DFT results

Pb2Hg4Se3S3 in P1 (+1% biaxial strain in the (001) plane) was studied in r2SCAN, where its calculated E_gap equals 1.40 eV.
ZnCrF6 in R-3 (-2.4% uniaxial strain along [0001]) was studied in HSE06, where its calculated E_gap equals 3.17 eV.
Within LDA, rhombohedral MoVC2 in R3m is found to have a calculated E_gap of 0.00 eV.
Within r2SCAN+D3(BJ)-ATM, tetragonal Ag2TeI4 in I4/m is found to have a calculated E_gap of 1.75 eV.